First-principles data

ωB97M-V//ωB97X-D3(BJ) run on appearance of Cl⁺ from gaseous GaCl2(OSiH3) under electron impact (co-products: GaCl(OSiH3) + 2 e⁻) (remark: not checked against measurements) finished: thermochemical threshold at 0 K = 17.15 eV
r²SCAN-D4//ωB97X-D3(BJ) run on gas-phase dissociative electron attachment e⁻ + MoMeF2 → MoMeF + F⁻ (remark: not checked against measurements) finished: thermochemical threshold at 0 K = 2.16 eV
B2GP-PLYP-D3(BJ)//ωB97X-D3(BJ) run on gas-phase dissociative ionization e⁻ + MgCl(NHtBu) → Mg(NHtBu) + Cl⁺ + 2 e⁻ (remark: not checked against measurements) finished: thermochemical threshold at 0 K = 17.70 eV
PBE0-D3(BJ)//ωB97X-D3(BJ) run on gas-phase ion-pair formation e⁻ + Me2S2 → CH3SSCH2⁺ (rearranged) + H⁻ + e⁻, parent molecule: dimethyl disulfide (remark: not checked against measurements) finished: thermochemical threshold at 0 K = 10.12 eV
PBE0-D3(BJ)//ωB97X-D3(BJ) run on dissociative electron capture by gaseous GeFI3 to give GeFI2 + I⁻ (remark: not checked against measurements) finished: thermochemical threshold at 0 K = -0.57 eV
B2GP-PLYP-D3(BJ)//ωB97X-D3(BJ) run on the gas-phase dissociative electron attachment e⁻ + RuCpEt(CO) → RuCp(CO) + C2H5⁻ (remark: not checked against measurements) finished: thermochemical threshold at 0 K = 3.53 eV
CCSD(T)//ωB97X-D3(BJ) run on the gas-phase dissociative ionization e⁻ + C2H4 → CH2⁺ + CH2 + 2 e⁻, parent molecule: ethylene finished: thermochemical threshold at 0 K = 17.74 eV
CCSD(T)//ωB97X-D3(BJ) run on gas-phase dissociative electron attachment e⁻ + SbMe2 → SbMe + CH3⁻ (remark: not checked against measurements) finished: thermochemical threshold at 0 K = 2.15 eV
B2GP-PLYP-D3(BJ)//ωB97X-D3(BJ) run on gas-phase ion-pair dissociation e⁻ + SiHFBr → SiFBr⁺ + H⁻ + e⁻ (remark: not checked against measurements) finished: thermochemical threshold at 0 K = 11.13 eV
B2GP-PLYP-D3(BJ)//ωB97X-D3(BJ) run on the gas-phase dissociative ionization e⁻ + FeCpCl(CO)2 → FeCpCl(CO) + CO⁺ + 2 e⁻ (remark: not checked against measurements; a ground state's spin is unsure) finished: thermochemical threshold at 0 K = 15.53 eV
CCSD(T)//ωB97X-D3(BJ) run on the gas-phase ion-pair formation e⁻ + AsH2(OtBu) → AsH(OtBu)⁺ + H⁻ + e⁻ (remark: not checked against measurements) finished: thermochemical threshold at 0 K = 9.68 eV
ωB97M-V//ωB97X-D3(BJ) run on gas-phase dissociative electron attachment e⁻ + MoCpCl(CO) → MoCl(CO) + Cp⁻ (remark: not checked against measurements) finished: thermochemical threshold at 0 K = 1.98 eV
ωB97M-V//ωB97X-D3(BJ) run on gas-phase dissociative ionization e⁻ + BCl(NMe3) → BCl + NMe3⁺ + 2 e⁻ (remark: not checked against measurements) finished: thermochemical threshold at 0 K = 8.23 eV
PBE0-D3(BJ)//ωB97X-D3(BJ) run on gas-phase electron-impact dissociative ionization SnH2(C2H4) + e⁻ → C2H4⁺ + SnH2 + 2e⁻ (remark: not checked against measurements) finished: thermochemical threshold at 0 K = 10.85 eV
CCSD(T)//ωB97X-D3(BJ) run on gas-phase electron-impact dissociative ionization As(NH2)2 + e⁻ → NH2⁺ + As(NH2) + 2e⁻ (remark: not checked against measurements; a ground state's spin is unsure) finished: thermochemical threshold at 0 K = 13.92 eV
ωB97M-V//ωB97X-D3(BJ) run on gas-phase dissociative ionization e⁻ + BH2(NHtBu) → BH2⁺ + NHtBu + 2 e⁻ (remark: not checked against measurements) finished: thermochemical threshold at 0 K = 14.06 eV
ωB97M-V//ωB97X-D3(BJ) run on gas-phase ion-pair formation e⁻ + B(iPr)Cl2 → B(iPr)Cl⁺ + Cl⁻ + e⁻ (remark: not checked against measurements) finished: thermochemical threshold at 0 K = 8.05 eV
PBE0-D3(BJ)//ωB97X-D3(BJ) run on gas-phase dissociative ionization e⁻ + Ru(CO)3(NMe3) → Ru(CO)3⁺ + NMe3 + 2 e⁻ (remark: not checked against measurements) finished: thermochemical threshold at 0 K = 9.03 eV
CCSD(T)//ωB97X-D3(BJ) run on gas-phase ion-pair dissociation e⁻ + SiHBr → SiBr⁺ + H⁻ + e⁻ (remark: not checked against measurements) finished: thermochemical threshold at 0 K = 9.62 eV
ωB97M-V//ωB97X-D3(BJ) run on gas-phase dissociative electron attachment e⁻ + dmap → (CH3)2NCH2C(O)CH3 + H⁻, parent molecule: 1-dimethylamino-2-propoxyl radical (remark: not checked against measurements) finished: thermochemical threshold at 0 K = -0.16 eV
ωB97M-V//ωB97X-D3(BJ) run on fragmentation of an isolated W(CO)(NO) molecule into W(NO)⁻ and CO upon electron attachment (remark: not checked against measurements; a ground state's spin is unsure; spin-contaminated) finished: thermochemical threshold at 0 K = -0.36 eV
PBE0-D3(BJ)//ωB97X-D3(BJ) run on gas-phase dissociative ionization e⁻ + MeCN → CMe⁺ + N + 2 e⁻, parent molecule: acetonitrile finished: thermochemical threshold at 0 K = 17.76 eV
CCSD(T)//ωB97X-D3(BJ) run on gas-phase ion-pair dissociation e⁻ + TaCl2(OH) → TaCl(OH)⁺ + Cl⁻ + e⁻ (remark: not checked against measurements; a ground state's spin is unsure) finished: thermochemical threshold at 0 K = 8.68 eV
ωB97M-V//ωB97X-D3(BJ) run on dissociative electron capture by gaseous VH4 to give VH3 + H⁻ (remark: not checked against measurements) finished: thermochemical threshold at 0 K = 0.86 eV